Calculated properties

| Crystal | Case | Functional | Effective coordination number of Y | Mean bond length of Y [Å] | Effective coordination number of Hf | Mean bond length of Hf [Å] | Effective coordination number of Ta | Mean bond length of Ta [Å] |
|---|---|---|---|---|---|---|---|---|
| antipolar orthorhombic (Pbca) HfO2 with Y on 6.25% of the cation sites and Ta on 6.25% of the cation sites | clamped to the polar phase's (001) plane at +2% biaxial strain, in its own lowest orientation, one quasi-random Hf28Y2Ta2O64 cell | r2SCAN+rVV10 | 6.8 | 2.277 | 6.8 | 2.148 | 6.7 | 2.062 |